Simulation summary

DFT-r2SCAN predicts that the (010) face of In2Ga2AlP5 (Cm, monoclinic) (film thickness 6.0 Å) has a conduction band minimum below the vacuum level of 4.8 eV.
HSE06@PBE gives the (100) face of Tl2ZnGeSe4 (I-42m, tetragonal) (film thickness 7.9 Å) a conduction band minimum below the vacuum level of 4.8 eV.
HSE06@PBE predicts that the (100) face of CdHgS2 (Pmn2_1, orthorhombic) (film thickness 12.7 Å) has a conduction band minimum below the vacuum level of 4.4 eV.
DFT-PBEsol gives the (11-20) face of MgZnTe2 (P3m1, trigonal) (film thickness 4.4 Å) a conduction band minimum below the vacuum level of 3.0 eV.
DFT-PBEsol gives the (110) face of RbKBrI (P4/mmm, tetragonal) (film thickness 14.1 Å) a conduction band minimum below the vacuum level of 1.9 eV.
DFT (LDA) gives a nanosheet of Zn3CdCl8 (R-3m, rhombohedral) (1-layer slab) a conduction band minimum below the vacuum level of 3.3 eV.
DFT-PBEsol predicts that the (11-20) face of Al2NP (R3m, rhombohedral) (film thickness 5.2 Å) has a conduction band minimum below the vacuum level of 4.4 eV.
DFT (LDA) predicts that a thin film exposing the (001) face of Al2Si2O7 (about 9 Å thick, orientation given in the ordered crystal's axes, with gallium in place of the outermost aluminum) has a conduction band minimum below the vacuum level of 3.1 eV.
PW91 predicts that the (100) face of Pb5S4Se (C2/m, monoclinic) (film thickness 6.2 Å) has a conduction band minimum below the vacuum level of 4.0 eV.
DFT-HSE06 predicts that the (100) face of Cd3S2Se (Imm2, orthorhombic) (film thickness 8.4 Å) has a conduction band minimum below the vacuum level of 4.0 eV.
HSEsol predicts that a (110) film of ZnS (about 10 Å thick, with Te for the outermost S) has a conduction band minimum below the vacuum level of 3.2 eV.
HSEsol gives the (10-10) face of cadmoselite (CdSe) (film thickness 7.4 Å) a conduction band minimum below the vacuum level of 4.0 eV. When CdSe (P63mc) is measured, the electron affinity is 4.95 eV (approximate value).
DFT-PBEsol gives the (010) surface of In3AsSb2 (Imm2) (6.8 Å film) a conduction band minimum below the vacuum level of 4.6 eV.
PBE+D3(BJ) gives the (100) face of BAl2P2As (Imm2, orthorhombic) (film thickness 7.3 Å) a conduction band minimum below the vacuum level of 4.6 eV.
DFT-r2SCAN predicts that a sheet of MoS2 has a conduction band minimum below the vacuum level of 4.4 eV.
DFT-PBE gives a nanosheet of Sb4P3I3 (remark: doubtful) a conduction band minimum below the vacuum level of 4.6 eV.
DFT-r2SCAN predicts that the (010) face of Sr3As4 (Fdd2, orthorhombic) (film thickness 13.3 Å) has a conduction band minimum below the vacuum level of 2.6 eV.
rSCAN predicts that a nanosheet of MoSeTe (P6_3mc, hexagonal) (1-layer slab) (remark: doubtful) has a conduction band minimum below the vacuum level of 3.5 eV.
DFT-PBE predicts that the (11-20) face of Cs2HF (R-3m, rhombohedral) (film thickness 8.6 Å) has a conduction band minimum below the vacuum level of 0.8 eV.
DFT-PBE predicts that the (100) face of LaAlO3 (I4/mcm, tetragonal) (film thickness 5.4 Å) has a conduction band minimum below the vacuum level of 2.1 eV.
DFT-PBEsol predicts that the (010) face of Cd3ZnSSe3 (Cm, monoclinic) (film thickness 6.2 Å) has a conduction band minimum below the vacuum level of 4.0 eV.
DFT (LDA) predicts that the (110) face of zinc blende AlP (F-43m, cubic) (film thickness 3.9 Å) has a conduction band minimum below the vacuum level of 3.8 eV.
MS2 gives a nanosheet of Sb2SSeTe (remark: doubtful) a conduction band minimum below the vacuum level of 4.4 eV.
DFT-HSE06 gives the (100) face of α-PbO2-type SnO2 (film thickness 4.8 Å) a conduction band minimum below the vacuum level of 6.4 eV. Measurements on SnO2 (P42/mnm) find an electron affinity of 4.8 eV.
RPBE gives the (11-20) face of SnSi3 (R3m, rhombohedral) (6.1 Å slab, dangling bonds saturated with H) a conduction band minimum below the vacuum level of 3.2 eV.
PBE+D3 predicts that a sheet of beta-GaS (P63/mmc) (2 layers) has a conduction band minimum below the vacuum level of 4.0 eV.
DFT-r2SCAN gives the (110) surface of zinc-blende InSb (F-43m) (18.2 Å film) a conduction band minimum below the vacuum level of 4.1 eV. When the (110) surface of InSb (F-43m) is measured, the electron affinity is 4.59 eV (single crystal, (110) face, photoelectric threshold minus gap).
DFT-r2SCAN gives the (101) face of LiCuS (P4_2/mmc, tetragonal) (film thickness 6.4 Å) a conduction band minimum below the vacuum level of 2.3 eV.
DFT-PBEsol gives the (100) face of SnSi2 (Imma, orthorhombic) (6.1 Å slab, dangling bonds saturated with H) a conduction band minimum below the vacuum level of 3.7 eV.
DFT-PBEsol predicts that the (001) face of B-Ta2O5 (film thickness 5.4 Å) has a conduction band minimum below the vacuum level of 4.9 eV. In experiments on Ta2O5 (phase not stated), the electron affinity is 3.3 eV.
DFT-HSE06 predicts that a sheet of GeSb2Te4 (R3m) (1 layer) (remark: doubtful) has a conduction band minimum below the vacuum level of 4.8 eV.
RPBE predicts that the (110) face of NaAgO (F-43m, cubic) (film thickness 7.9 Å) has a conduction band minimum below the vacuum level of 3.1 eV.